Simulation summary

formula; space group; system; functional; computed Eg [eV]
AlPt2Ti; Fm-3m; -; GGA-PBE; 0.00
O5TaV; C2/c; -; HSE; 3.71
Ac2O2Te; I4/mmm; -; HSE; 2.94
Ag3Bi2Na3; R-3m; -; r²SCAN+rVV10; 0.37
N3ScW; R-3; -; HSE; 2.73
La2MgO6Sn; R-3; -; HSE; 5.98
GaS3Sc; P-3m1; -; HSE; 1.86
GaInS4Zn; I-4; -; HSE; 3.09
Pd2SiY; Pnma; -; r²SCAN; 0.00
CePdBi; P63/mmc; -; HSE; 0.00
AcAsO4; P21/c; start: r²SCAN; GW (G0W0@r²SCAN); 7.04
BaCCu; C2/m; -; r²SCAN; 0.00